formula	system	theory	remark	result
bare TiN(100) surface	reaction [C3H3N2]* + Ru(tmm)(CO)3 → [C3H3N2]Ru(tmm)(CO)2* + CO (Ru(tmm)(CO)3 = tricarbonyl(trimethylenemethane)ruthenium) at a full inhibitor layer of imidazole (bound by imidazole → C3H3N2* + ½ H2; 3.9 per nm²), surface cell area 1.78 nm²	r2SCAN+rVV10	not checked against measurements; a higher saddle may lie on the way; from a constrained structure, not a true saddle; its electronic state is in doubt; other bonds change too; the top may be a constrained point on the way into the layer	ΔE‡ relative to the separated reactants 0.96 eV
a-HfO₂ with an OH site density of 6.7 sites/nm²	reaction OctSH → C8H17S* + H* (by S-H scission; OctSH = 1-octanethiol), surface cell area 2.39 nm²	HSE06-D3(BJ)//r2SCAN+rVV10	not checked against measurements; one patch of a glass that a learned potential made; the product is barely a minimum	ΔE, separated reactants → adsorbed products -1.41 eV